Calculated properties

Compound & Symmetry & Method & Bulk modulus B [GPa] \\
\hline
Ti₆In₂C & P4/mmm & DFT (PBEsol) & 135 \\